First-principles data

Formula	Case	Method	Remark	ω_min of the optical phonons at Γ (40-atom cell, nonanalytic term excluded) [cm-1]	Highest optical phonon frequency at q = 0 (40-atom cell, no non-analytical correction) [cm-1]
perovskite SrZrO3 with 1 Al and 1 Nb both substituting for Zr per 8 formula units	lowest-energy arrangement identified, zero stress, space group P-1	PBEsol	not checked against measurements	32	806